r2SCAN predicts that the (2 2 1) surface plane of SiC2N4 [Pn-3m] (remark: may be polar) has a surface energy of 1.23 J/m2.